Calculated properties

BeZnTe2(010) surface (Pna2_1), t_film = 8.2 Å; PBEsol+U; IP: 5.53 eV
Ag2PdO2(110) surface (C2/m), t_film = 8.5 Å; hybrid DFT (HSE06); IP: 6.03 eV